Crystal, Space group, Case, Functional, Result
Hf3Cr2N5, I4/mmm, "(001) surface, 10.9 Å film", r²SCAN+rVV10, density of states N(E) averaged over approximately EF ± 0.2 eV 0.319 states/eV per atom; degree of spin polarisation around EF 18.89 %; highest spin magnetic moment among all atomic sites 2.863 Bohr magnetons
RbPt2Se3, R-3m, "neutral Va_Se center, 24-site supercell, all Δμ = 0 relative to the elemental phases", PET-OMat-S (machine-learned potential), E_f 2.51 eV
Hg7STe6, I-4m2, "Au_Hg center (site 4 of 4), on 1 of 14 sublattice sites", BEEF-vdW, calculated HOMO-LUMO energy gap ΔEHL 0.000 eV
TaMo3, P4/mmm, -, hybrid DFT (HSE06), density of states N(E) averaged over approximately EF ± 0.4 eV 0.392 states/eV per atom
D024 TiPd3, P63/mmc, "Li_Pd center (site 2 of 2), on 1 of 36 sublattice sites", r²SCAN+SOC, density of states N(E) averaged over approximately EF ± 0.4 eV 0.518 states/eV per atom
(10-10) CaIr2RhAl4 surface, R-3m, film 6.1 angstroms in thickness, DFT (r2SCAN), density of states N(E) averaged over approximately EF ± 0.2 eV 0.367 states/eV per atom
In6GaAs7, I-4m2, "neutral Li_i center, 28-atom supercell", r²SCAN+D3(BJ), calculated HOMO-LUMO energy gap ΔEHL 0.000 eV
NiTaO4, I41md, -, PET-OMat-S (machine-learned potential), single-crystal elastic constant C44 54.74 GPa; νH 0.319; polycrystalline longitudinal sound velocity 5.337 km s⁻¹; S-wave velocity of the polycrystalline material 2.751 km s⁻¹; ΘD (elastic) 409.9 K